At the rigid-ion Morse (force field) level, TiSiO₄ (titanium orthosilicate) (space group P3̄m1, no. 164) (2 GPa) shows an average volume per atom of 20 Å^3/atom.
According to r²SCAN, Ge₃SiO₈ (space group C2/m, no. 12) has an average volume per atom of 9 Å^3/atom.
According to GGA-PBEsol, Ta₃Nb₃CN₅ (space group Cm, no. 8) (-1.6% (001) biaxial strain) has an average volume per atom of 10 Å^3/atom.
At the MACE-MPA-0 (machine-learned potential) level, Ir₂PtCuAl₈ (space group C222, no. 21) shows an average volume per atom of 16 Å^3/atom.
According to GGA-PBEsol, Mg2Sb (space group Fm-3m) has an average volume per atom of 27 Å^3/atom.
According to PBE+U, K2NiVF8 (space group P2/c) has an average volume per atom of 15 Å^3/atom.
According to SevenNet-l3i5+D3(BJ) (machine-learned potential), AgCuCl₂ (space group P3m1, no. 156) has an average volume per atom of 22 Å^3/atom.
According to GGA-PBEsol, TaNb₄N₅ (space group P6̄m2, no. 187) (-2.4% (112̄0) biaxial strain) has an average volume per atom of 10 Å^3/atom.